Formula & Space group & Method & Result \\
\hline
intermetallic Mg₂Ag₆In & P4₂/mnm, tetragonal & r2SCAN & mean Bader basin volume (Mg) 6.3 Å³; mean Bader basin volume (Ag) 21.3 Å³; mean Bader basin volume (In) 21.8 Å³ \\
YHfPt & Pnma & r2SCAN & mean Bader basin volume (Y) 16.3 Å³; mean Bader basin volume (Hf) 16.5 Å³; mean Bader basin volume (Pt) 34.9 Å³ \\
MgRh2Cu & C2/m & r2SCAN & mean Bader basin volume (Mg) 5.2 Å³; mean Bader basin volume (Rh) 18.3 Å³; mean Bader basin volume (Cu) 13.6 Å³ \\
intermetallic LaNi₂Zn₉ & I4₁/amd, tetragonal & r2SCAN & mean Bader basin volume (La) 22.0 Å³; mean Bader basin volume (Ni) 14.0 Å³; mean Bader basin volume (Zn) 14.5 Å³ \\
C₁₀H₁₃Cl₂N₃O₄ & P1̄, triclinic & r2SCAN+rVV10 & mean Bader basin volume (C) 8.4 Å³; mean Bader basin volume (H) 3.8 Å³; mean Bader basin volume (O) 17.4 Å³; mean Bader basin volume (N) 14.2 Å³; mean Bader basin volume (Cl) 29.3 Å³ \\
thallium tin selenide (Tl₂Sn₂Se₃) & C2/m, monoclinic & r2SCAN+rVV10 & mean Bader basin volume (Tl) 30.5 Å³; mean Bader basin volume (Sn) 25.8 Å³; mean Bader basin volume (Se) 30.1 Å³ \\
Ba2RhSn2 & C2/m & r2SCAN & mean Bader basin volume (Ba) 30.2 Å³; mean Bader basin volume (Rh) 27.6 Å³; mean Bader basin volume (Sn) 36.0 Å³ \\
lead aluminum chloride (PbAl₂Cl₈) & C2/c, monoclinic & r2SCAN+rVV10 & mean Bader basin volume (Pb) 24.5 Å³; mean Bader basin volume (Al) 4.5 Å³; mean Bader basin volume (Cl) 33.3 Å³ \\
strontium magnesium protactinium nitride (SrMgPaN₃) & P2₁/m, monoclinic & r2SCAN & mean Bader basin volume (Sr) 18.3 Å³; mean Bader basin volume (Mg) 6.2 Å³; mean Bader basin volume (Pa) 17.1 Å³; mean Bader basin volume (N) 19.8 Å³ \\
MgPd8Zn2 & C2/m & r2SCAN & mean Bader basin volume (Mg) 5.4 Å³; mean Bader basin volume (Pd) 16.8 Å³; mean Bader basin volume (Zn) 11.1 Å³ \\
C₂₂H₄₀N₁₀O₈ & P1̄, triclinic & r2SCAN+rVV10 & mean Bader basin volume (C) 8.9 Å³; mean Bader basin volume (H) 4.2 Å³; mean Bader basin volume (O) 18.3 Å³; mean Bader basin volume (N) 15.7 Å³ \\
Se₂Cl₂ (diselenium dichloride) & P2₁/c, monoclinic & r2SCAN+rVV10 & mean Bader basin volume (Se) 27.6 Å³; mean Bader basin volume (Cl) 29.9 Å³ \\
sodium tin sulfide (Na₄Sn₃S₈) & C2/c, monoclinic & r2SCAN & mean Bader basin volume (Na) 10.3 Å³; mean Bader basin volume (Sn) 17.0 Å³; mean Bader basin volume (S) 34.3 Å³ \\
intermetallic La₂Ga₄Al₃ & Cmce, orthorhombic & r2SCAN & mean Bader basin volume (La) 22.9 Å³; mean Bader basin volume (Ga) 24.2 Å³; mean Bader basin volume (Al) 14.8 Å³ \\
KTaCl₂F₄ & P4₂/mcm, tetragonal & r2SCAN & mean Bader basin volume (K) 21.4 Å³; mean Bader basin volume (Ta) 9.3 Å³; mean Bader basin volume (Cl) 31.3 Å³; mean Bader basin volume (F) 17.2 Å³ \\
Cs2EuF5 & C2/m & r2SCAN & mean Bader basin volume (Cs) 35.2 Å³; mean Bader basin volume (Eu) 15.3 Å³; mean Bader basin volume (F) 17.5 Å³ \\